Simulation summary

Calculations on YLuGa2Te6 (space group Cm) with HSE06+D3(BJ) yield an incompressibility of 32 GPa.

Calculations on Li2SnGeSe2S2 (space group Cm) with SevenNet-l3i5 (machine-learned potential) yield an incompressibility of 20 GPa.

With PET-OMAD-S (machine-learned potential), we obtain for MoTa2Si (space group P4_2/mmc) an incompressibility of 211 GPa.

Calculations on MgHfAuZn (space group F-43m) with HSE06 yield an incompressibility of 109 GPa.

With PBEsol, we obtain for ReW2 (space group Cmmm) an incompressibility of 345 GPa.

With PBEsol, we obtain for Al9Nb2Ti (space group Fmmm) an incompressibility of 126 GPa.

With PBEsol, we obtain for Ga5AgS4Se4 (space group P-42m) an incompressibility of 41 GPa.

Calculations on NaAsS2 (space group C2/c) with PET-MAD-S 1.6 (machine-learned potential) yield an incompressibility of 25 GPa.

With SG4, we obtain for ordered Zr0.75Ti0.25AgIn (space group P-43m) an incompressibility of 102 GPa.

With HSE06+D3(BJ), we obtain for Hg2PI2 (space group P-1) an incompressibility of 19 GPa.

Calculations on Pd2ZrYSb2 (space group P-3m1) with MACE-MPA-0 (machine-learned potential) yield an incompressibility of 99 GPa.

With r²SCAN, we obtain for BaScNi2Si2 (space group P4mm) an incompressibility of 48 GPa.

With PET-OMat-S (machine-learned potential), we obtain for ZrSi5N8 (space group F-43m) an incompressibility of 269 GPa.

With PBEsol, we obtain for MoPt2Cu (space group P4/mmm) an incompressibility of 255 GPa.

With PET-MAD-S 1.6 (machine-learned potential), we obtain for HfTlCsF6 (space group P312) an incompressibility of 16 GPa.

Calculations on Ga2AgAu2Sc (space group P-3m1) with MACE-MPA-0 (machine-learned potential) yield an incompressibility of 87 GPa.

With PBEsol, we obtain for MgCd2HgSe4 (space group Pmm2) an incompressibility of 50 GPa.

With BEEF-vdW, we obtain for AlNiRhTi (space group F-43m) an incompressibility of 173 GPa.

Calculations on Ga2In3ScN6 (space group P3m1) with PBEsol yield an incompressibility of 150 GPa.

Calculations on PdInSb (space group P4/nmm) with MACE-MPA-0 (machine-learned potential) yield an incompressibility of 67 GPa.

Calculations on Al3Hg3S3IBr2 (space group P31m) with r²SCAN yield an incompressibility of 18 GPa.

With PET-MAD-S 1.6 (machine-learned potential), we obtain for HgLi2SiSe2Te2 (space group Fmm2) an incompressibility of 31 GPa.

With SevenNet-0 (machine-learned potential), we obtain for PbZrSrO5 (space group P-1) an incompressibility of 76 GPa.

Calculations on CdLiCsTe2 (space group I-4m2) with PET-OMat-S (machine-learned potential) yield an incompressibility of 17 GPa.